DFT results

## Sc2InAlO6 in R3, R3-ordered, unlike-pair fraction 100%
LDA results
ΔE relative to the R3 ordered structure (46% unlike pairs): 9.776 meV/atom

## ScGa2AlO6 in R3, R3-ordered, unlike-pair fraction 54%
revPBE results
remark: doubtful: it includes the strain energy of another functional's geometry
ΔE relative to the R3 ordered structure (46% unlike pairs): -2.071 meV/atom